First-principles data

formula & symmetry & method & total magnetic moment per atom [μ_B/atom] \\
\hline
InRb$_3$As$_2$ & R$\bar{3}$m, #166 & r²SCAN+rVV10 & 0.00 \\
Sr$_3$KF$_6$ & R$\bar{3}$m, #166 & rev-vdW-DF2 & 0.00 \\
InCuSi$_2$SbAs$_3$ & P1, #1 & r2SCAN & 0.00 \\
LuSbO$_3$ & R$\bar{3}$, #148 & r²SCAN+rVV10 & 0.00 \\
MoO$_2$Br$_2$ (molybdenum dibromide dioxide) & Cc, #9 & optB86b-vdW & 0.00 \\
Ra2Pt & P-3m1 & r2SCAN & 0.00 \\
PtSnTe & P213 & r2SCAN & 0.00 \\
Al$_2$BaTe$_4$ & I422, #97 & r2SCAN & 0.00 \\